According to PBE, Cu2InAlO4 (space group Imm2) (+1% biaxial strain in the (100) plane, other dimensions held) has an energy relative to the unstrained cell of 2.695 meV/atom and a mean in-plane stress, positive in tension of 3.802 GPa.
At the PBEsol0 level, orthorhombic Na<sub>2</sub>Pd<sub>3</sub>Se<sub>4</sub> (space group Fddd, No. 70) shows a theoretical smallest direct gap of 2.035 eV.
According to PBEsol+U, ilmenite-type SnMnO<sub>3</sub> (space group R-3, No. 148) has a net moment of 0.0 μB per atom.
According to PBE, cubic Nb<sub>3</sub>Mo (space group Fm-3m, No. 225) has a density of states within about 0.2 eV of the Fermi level of 1.096 states/eV per atom and a mean Fermi velocity of 5.687 10⁵ m/s.